Q: What does PBE give for CoGe (Pm-3m, cubic) (at the lattice parameters of RuGe) (remark: doubtful)?
A: The density of states within about 0.2 eV of the Fermi energy is 0.479 states/eV per atom and the spin polarisation of the electronic states near the Fermi level is 6.64 %.

Task: estimate the PW91 result for ordered Si1.5Ge0.5C (Imm2, orthorhombic).
Answer: density of states within about 0.2 eV of the Fermi energy 0.135 states/eV per atom